Ca4HfNb3N8 (R-3m) | DFT-r2SCAN | average Bader volume of Ca: 11.2 Å³ | average Bader volume of Hf: 10.6 Å³ | average Bader volume of Nb: 10.9 Å³ | average Bader volume of N: 13.6 Å³
Ca3LaP3 (P2_13) | DFT-r2SCAN | C11: 114 GPa | C12: 24.8 GPa | C44: 26.8 GPa
C11H11Br2N2Sb (P21/m) | r2SCAN+rVV10 | hull distance: 211 meV/atom | cohesive energy Ec: 4.75 eV per atom | D_calc: 2.34 g/cc | E_form (SOC): -0.090 eV per atom
Sc4GaC2As (P-6m2) | DFT-r2SCAN | real dielectric function ε1(633 nm): -1.4 | Im(ε) at 633 nm: 14
BiSc2TaO8 (Cmmm) | DFT-r2SCAN | density-of-states mass of conduction electrons: 0.54 m0 | 300 K effective density of conduction-band states NC: 9.9e+18 cm⁻³ | gap to the next-higher conduction band: 3.58 eV | mh: 2.0 m0 | valence band DOS mass: 1.9 m0 | Nv at room temperature: 6.6e+19 cm⁻³
Ta2MoMn (Fm-3m) | DFT-r2SCAN | logarithmic derivative of the magnetic moment with respect to volume: 5.25 | bulk modulus under hydrostatic loading: 224 GPa
Ag5Ga3 (Immm) | DFT-r2SCAN | Ag-4d N(EF) per eV per Ag atom: 0.040 | Ga-4s N(EF) per eV per Ga atom: 0.075 | Ga-4p N(EF) per eV per Ga atom: 0.31
Sr2HgSb2 (Cmc2_1) | DFT-HSE06 | calculated band gap Eg: 0.64 eV
CsAgPu2S4 (Cmcm) | r2SCAN+rVV10 | net magnetization: 1.25 Bohr magnetons per atom
Y6MgRu2 (Immm) | DFT-r2SCAN | bulk modulus: 58 GPa
C3H10N2TeZn (Pbcm) | r2SCAN+rVV10 | E(VB) − E(VB−1): 0.00 eV
CsNiUSe3 (Cmcm) | r2SCAN+rVV10 | on-site magnetic moment m_Ni: -0.84 μ_B | on-site magnetic moment m_U: 1.95 μ_B
Zr2MoGa (P4/mmm) | DFT-r2SCAN | reflectance (λ = 450 nm): 55 % | reflectance (λ = 550 nm): 54 % | reflectance (λ = 633 nm): 55 % | reflectance (λ = 650 nm): 54 %
Ba2AuSi2 (C2/m) | DFT-r2SCAN | average net Bader charge per Ba atom: 1.23 e | average net Bader charge per Au atom: -1.06 e | average net Bader charge per Si atom: -0.70 e
BaCaMgSb2 (Cmc2_1) | r2SCAN+rVV10 | heat of formation: -1.17 eV per atom
Si2H6Se (P4_32_12) | r2SCAN+rVV10 | effective mass of holes in the a–b plane: 2.3 m0 | hole eff. mass (c direction): 2.5 m0
Pt3GeBi5 (P31m) | r2SCAN+rVV10 | position of the reflectivity dip: 650 nm | R_min at the reflectivity dip: 60 %
Y2NiAg (P21/m) | DFT-r2SCAN | Y 4d electron count per atom (filled states): 2.1 | DOS-weighted average of E − EF over occupied Y 4d states: -1.80 eV | Ni 3d electron count per atom (filled states): 8.9 | DOS-weighted average of E − EF over occupied Ni 3d states: -1.69 eV | Ag 4d electron count per atom (filled states): 9.7 | DOS-weighted average of E − EF over occupied Ag 4d states: -5.64 eV
Cu2FeSiSe4 (I-42m) | DFT-r2SCAN | average Bader volume of Cu: 14.9 Å³ | average Bader volume of Fe: 14.8 Å³ | average Bader volume of Si: 9.6 Å³ | average Bader volume of Se: 28.6 Å³
Zn2(BO3)(OH) (P2_1) | DFT-r2SCAN | C11: 55.0 GPa | C12: 31.1 GPa | C13: 19.2 GPa | C22: 137 GPa | C23: 10.1 GPa | C33: 44.2 GPa
EuCuP (P63/mmc) | DFT-r2SCAN | logarithmic derivative of the magnetic moment with respect to volume: 0.03 | bulk modulus under hydrostatic loading: 78.1 GPa
Ru2Sb2O7 (Fd-3m) | DFT-r2SCAN | average net Bader charge per Ru atom: 1.70 e | average net Bader charge per Sb atom: 2.10 e | average net Bader charge per O atom: -1.09 e
K2AlP2S7 (C2/m) | r2SCAN+rVV10 shifted to the HSE06 gap | direct optical absorption onset E_onset at 1 μm⁻¹: 3.76 eV | calculated E_onset − Eg: 0.56 eV | direct optical absorption onset E_onset at 10 μm⁻¹: 4.47 eV | α_direct at λ = 589 nm: 0.00 per μm | photovoltaic efficiency limit of a 0.5 μm film from direct optical transitions: 0.9 %
C12H10Br6CuN2O2 (P2_1/c) | r2SCAN+rVV10 | hull distance: 296 meV/atom | cohesive energy Ec: 4.50 eV per atom | D_calc: 2.70 g/cc